Crystal & Space group & Case & Method & Remark & Cell volume per atom [Å3/atom] \\
\hline
rhombohedral ZrNbC$_2$ & R$\bar{3}$m & - & SevenNet-l3i5 (machine-learned potential) & - & 12.2 \\
NbGeO4 & Cmmm & - & DFT (PBE) & - & 10.9 \\
orthorhombic SnAl$_2$ & Immm & - & PET-OMAD-S (machine-learned potential) & - & 20.0 \\
CoAl2 & Cmmm & at 5 GPa & SevenNet-0 (machine-learned potential) & doubtful: it relaxed to a cell whose proportions differ from the given one's by over 8% & 12.4 \\